GGA-PBEsol predicts that the Co_{Rh} defect (site 2 of 2) in RhNb [Pmma] (site fraction 1/12) has an average DOS within approximately ±0.4 eV of the Fermi level of 0.903 states/eV per atom.

MN15-L gives the Pd_{Fe} defect in L10 FeNi [P4/mmm] (25% Pd-doped) an average DOS within approximately ±0.4 eV of the Fermi level of 0.578 states/eV per atom, a spin polarisation of the electronic states near the Fermi level of -58.72 %, a M_tot per cell of 12.55 μ_B and a largest atomic spin magnetic moment of 3.242 μ_B.

rev-vdW-DF2 predicts that the Cd_{Ca} defect in RhCa3Sr [R-3m] (site fraction 1/21) has an average DOS within approximately ±0.4 eV of the Fermi level of 0.729 states/eV per atom.

LDA predicts that the Sn_{S} defect (next to 2 Cu and 2 Ge) in Cu2GeS3 [Imm2] (site fraction 1/15) (remark: doubtful: the average over energy may be far from the value at the Fermi level itself, and can even change the other way) has an average DOS within approximately ±0.4 eV of the Fermi level of 0.194 states/eV per atom.

r²SCAN predicts that the Al_{Si} defect in A15 W3Si (site fraction 1/8) has an average DOS within approximately ±0.4 eV of the Fermi level of 0.412 states/eV per atom.

r2SCAN+rVV10 gives Ir substituting for Ni in hcp Ni [P63/mmc] (1 in 36) an average DOS within approximately ±0.4 eV of the Fermi level of 1.379 states/eV per atom, a spin polarisation of the electronic states near the Fermi level of -76.67 % and a largest atomic spin magnetic moment of 0.805 μ_B.

rVV10 predicts that VMo3S4Te4 [Imm2] has an average DOS within approximately ±0.4 eV of the Fermi level of 0.449 states/eV per atom.

rev-vdW-DF2 gives Al5CuHf [P4/mmm] an average DOS within approximately ±0.4 eV of the Fermi level of 0.408 states/eV per atom.

LDA gives AgKF3 [I4/mcm] an average DOS within approximately ±0.4 eV of the Fermi level of 0.269 states/eV per atom.

r²SCAN predicts that the Va_{S}^0 defect in In6Se3S2 [C2/m] (33 atoms per supercell) has an average DOS within approximately ±0.4 eV of the Fermi level of 0.195 states/eV per atom.

LDA gives Ag9Ge2O8I [C2/m] an average DOS within approximately ±0.4 eV of the Fermi level of 0.310 states/eV per atom.

MS1 predicts that AlPt3 [I4/mcm] has an average DOS within approximately ±0.4 eV of the Fermi level of 0.476 states/eV per atom.